Calculated properties

Zn$_{2}$Cd$_{6}$S$_{3}$Se$_{5}$ in Cm by DFT-r2SCAN → reciprocal of the direction-averaged inverse hole effective mass 0.346 m₀
HfSSe in P3m1, 2D sheet, 1-layer slab by DFT-r2SCAN → reciprocal of the direction-averaged inverse hole effective mass 0.223 m₀
CdMgZn$_{2}$Se$_{2}$Te$_{2}$ in Cmm2 by DFT-r2SCAN → reciprocal of the direction-averaged inverse hole effective mass 0.300 m₀
Na$_{3}$BSe$_{3}$ in C2/c by DFT (LDA) → reciprocal of the direction-averaged inverse hole effective mass 1.267 m₀
ordered InTe$_{0.5}$Se$_{0.5}$ in R3m, 2D sheet, 1-layer slab by PBE+D3(BJ) → reciprocal of the direction-averaged inverse hole effective mass 0.224 m₀
SnGe$_{2}$Te$_{2}$Se in P1 by DFT-r2SCAN → reciprocal of the direction-averaged inverse hole effective mass 0.067 m₀
Sr$_{5}$Ta$_{2}$Nb$_{2}$O$_{15}$ in P$\bar{3}$m1 by vdW-DF → reciprocal of the direction-averaged inverse hole effective mass 1.465 m₀
ordered Sc$_{0.6}$In$_{0.4}$N in Immm by RPBE → reciprocal of the direction-averaged inverse hole effective mass 0.546 m₀
1T-HfS$_{2}$ in P$\bar{3}$m1, 2D sheet, 3 monolayers by DFT (LDA) → reciprocal of the direction-averaged inverse hole effective mass 0.244 m₀
ordered GeSe$_{0.5}$Te$_{0.5}$ in P2$_{1}$/m by r²SCAN+rVV10 (remark: doubtful: the gap is so narrow that the bands may be inverted) → reciprocal of the direction-averaged inverse hole effective mass 0.118 m₀
CaZrO$_{3}$ in P3m1 by DFT-PBE (remark: doubtful) → reciprocal of the direction-averaged inverse hole effective mass 2.071 m₀
vacancy-ordered double perovskite Cs$_{2}$TeBr$_{6}$ in Fm$\bar{3}$m by PBE+D3(BJ) → reciprocal of the direction-averaged inverse hole effective mass 1.612 m₀
SbPO$_{4}$ in P2$_{1}$/m, 2D sheet, 2 monolayers by r²SCAN+D3(BJ) → reciprocal of the direction-averaged inverse hole effective mass 1.588 m₀
BaSnF4 in P4/nmm, sheet, 2 layers by PBE+D3 (remark: doubtful) → reciprocal of the direction-averaged inverse hole effective mass 2.165 m₀
ordered Sn$_{0.1}$Ge$_{0.1}$Si$_{0.8}$ in P1 by AM05 → reciprocal of the direction-averaged inverse hole effective mass 0.196 m₀
Cd$_{3}$Br$_{2}$Cl$_{4}$ in P$\bar{1}$ by DFT (LDA) → reciprocal of the direction-averaged inverse hole effective mass 0.946 m₀, maximum zone-centre phonon frequency ω$_{max}$ of the modelled cell 236.2 cm^-1, enthalpy of mixing ΔH$_{mix}$ from the R$\bar{3}$m end members CdCl$_{2}$ and CdBr$_{2}$ 3.563 meV atom⁻¹
ordered Cs$_{0.25}$Rb$_{0.75}$O in C2 by DFT-PBEsol → reciprocal of the direction-averaged inverse hole effective mass 2.136 m₀, shear modulus (VRH average) 9.22 GPa, Young's modulus (Voigt–Reuss–Hill average) 24.93 GPa, maximum zone-centre phonon frequency ω$_{max}$ of the modelled cell 838.0 cm^-1, enthalpy of mixing ΔH$_{mix}$ from the Immm end members CsO and RbO 4.315 meV atom⁻¹, ν$_{H}$ 0.352
HfZr$_{2}$TiO$_{8}$ in Amm2 by PBE+U (remark: doubtful) → reciprocal of the direction-averaged inverse hole effective mass 1.653 m₀
Sn4Se5S3 in Cm by DFT (LDA) → reciprocal of the direction-averaged inverse hole effective mass 1.091 m₀
Cs2In2Br3F3 in R3m by DFT (LDA) → reciprocal of the direction-averaged inverse hole effective mass 1.253 m₀
Mg3Si2GeN3P3 in P31m by DFT-r2SCAN → reciprocal of the direction-averaged inverse hole effective mass 0.404 m₀
ordered WSe$_{1.5}$Te$_{0.5}$ in Pmn2$_{1}$ by DFT-r2SCAN → reciprocal of the direction-averaged inverse hole effective mass 0.948 m₀
CsK$_{3}$P$_{2}$O$_{6}$F$_{2}$ in Pmn2$_{1}$ by DFT-r2SCAN (remark: doubtful) → reciprocal of the direction-averaged inverse hole effective mass 4.107 m₀
WMoS$_{2}$Se$_{2}$ in Pm by PBE+D3(BJ) → reciprocal of the direction-averaged inverse hole effective mass 0.810 m₀
Sc2AlInN4 in Pmmm by DFT-PBE → reciprocal of the direction-averaged inverse hole effective mass 0.395 m₀, shear modulus (VRH average) 136.0 GPa, Young's modulus (Voigt–Reuss–Hill average) 329.7 GPa, maximum zone-centre phonon frequency ω$_{max}$ of the modelled cell 633.3 cm^-1, ν$_{H}$ 0.212, longitudinal wave velocity of the polycrystalline aggregate 8.387 km/s
LiCrPBr in P3m1 by DFT-PBEsol → reciprocal of the direction-averaged inverse hole effective mass 1.164 m₀, max. atomic spin moment m$_{s}$ 2.920 μB, shear modulus (VRH average) 29.73 GPa, Young's modulus (Voigt–Reuss–Hill average) 75.37 GPa, c$_{11}$ 109.3 GPa, c$_{12}$ 39.35 GPa
Ca$_{2}$CrMoO$_{8}$ in I$\bar{4}$m2 by TPSS (remark: doubtful) → reciprocal of the direction-averaged inverse hole effective mass 8.065 m₀, enthalpy of mixing ΔH$_{mix}$ from the I41/amd end members CaCrO$_{4}$ and CaMoO$_{4}$ -0.243 meV atom⁻¹
rhombohedral MoS$_{2}$, 2D sheet, 1-layer slab by rSCAN (remark: doubtful) → reciprocal of the direction-averaged inverse hole effective mass 2.954 m₀
In$_{2}$Ga$_{3}$AlAsP$_{5}$ in P1 by DFT-PBE → reciprocal of the direction-averaged inverse hole effective mass 0.182 m₀, enthalpy of mixing ΔH$_{mix}$ from the C2 end members In$_{2}$Ga$_{3}$AlAs$_{6}$ and In$_{2}$Ga$_{3}$AlP$_{6}$ 4.304 meV atom⁻¹
ordered Cs$_{2}$Te$_{2.5}$Se$_{0.5}$ in Cm by DFT-PBE → reciprocal of the direction-averaged inverse hole effective mass 1.914 m₀, enthalpy of mixing ΔH$_{mix}$ from the Cc end members Cs$_{2}$Te$_{3}$ and Cs$_{2}$Se$_{3}$ 20.76 meV atom⁻¹
ordered Sn$_{0.5}$Si$_{0.5}$O$_{2}$ in P321 by DFT (LDA) → reciprocal of the direction-averaged inverse hole effective mass 1.440 m₀
zinc-blende CdS in F-43m by DFT-r2SCAN → reciprocal of the direction-averaged inverse hole effective mass 0.351 m₀, maximum zone-centre phonon frequency ω$_{max}$ of the modelled cell 296.0 cm^-1; vs lab value: CdS (P63mc): hole mass = 0.8 m_e (density-of-states)